crystal  symmetry  system  method  remark  electron affinity [eV]
monoclinic BiCl6CuTl  C2, monoclinic  (100) slab, thickness t = 3.5 Å  HSE06  -  5.00
tetragonal Br4Cu2Zn  I-42m, tetragonal  (101) slab, thickness t = 5.0 Å  EV93  -  2.86
rhombohedral SbSiTe3  R-3, rhombohedral  atomically thin sheet, layer count 2  rVV10  -  4.30
BiBr6Rh  -  atomically thin sheet  PBEsol  -  4.67
trigonal ordered InP0.75As0.25  P3m1, trigonal  (11-20) slab, thickness t = 4.2 Å  PBEsol+D3(BJ)  -  3.48
monoclinic Li2O3Ta  C2/m, monoclinic  (010) slab, thickness t = 8.8 Å  LDA  -  2.97
Mg2N3Ta  -  film with its surfaces parallel to the (100) planes, film thickness ca. 10 Å, Miller–Bravais indices {11-20} in the hexagonal parent, Zn substitution at the outermost Mg positions  PBEsol  -  3.54
LaCuS2  P3m1  (11-20) surface, 10.1 Å film  r2SCAN+rVV10  -  2.38
Hf2TiS5Se  -  neutral Se-on-S antisite (site 2 of 5) in a sheet, 27-atom cell  HSE06  -  5.22
orthorhombic AsCuSe2  Pnma, orthorhombic  atomically thin sheet, 1-layer slab  HSE06+D3(BJ)  -  4.40
PbSnSSe  P21/m  (010) surface, 8.4 Å film  TPSS  -  3.40
Cd4S3Te  R3m  (11-20) surface, 8.5 Å film  HISS+SOC  -  3.82
monoclinic CrTe4Ti2  C2/m, monoclinic  (110) slab, thickness t = 3.6 Å  r2SCAN  -  4.78
trigonal As2Mg2Sr  P-3m1, trigonal  (11-20) slab, thickness t = 8.8 Å  LDA  -  3.35
rhombohedral ordered In0.4Ga0.6P0.2Sb0.8  R3m, rhombohedral  (11-20) slab, thickness t = 8.7 Å  PBEsol  -  3.96
trigonal ordered In0.75Al0.25As0.5Sb0.5  P3m1, trigonal  (11-20) slab, thickness t = 8.8 Å  HSE06  -  3.60
monoclinic MnGa2O4 (manganese gallate)  C2/m, monoclinic  (010) slab, thickness t = 6.0 Å  PBEsol  not the ground state  4.04
Fr4HfTe4  I-42m  (110) surface, 16.4 Å film  HSE06  -  1.69
monoclinic ordered GaP0.4As0.4Sb0.2  C2, monoclinic  (100) slab, thickness t = 13.4 Å  r2SCAN  -  3.60
triclinic AsS4Y  P-1, triclinic  atomically thin sheet, 1-layer slab  HSE06+D3  -  4.56
tetragonal ordered Mg0.5Hg0.25Zn0.25S  I-42m, tetragonal  (100) slab, thickness t = 8.5 Å  HISS+SOC  -  3.67
BrH3O  -  atomically thin sheet  HISS  doubtful  2.06
Cd3Zn2SeTe4  R3m  (11-20) surface, 6.6 Å film  HSE06  -  3.50
orthorhombic Cd2MgSSe2  Immm, orthorhombic  (100) slab, thickness t = 7.8 Å  HSEsol  -  4.51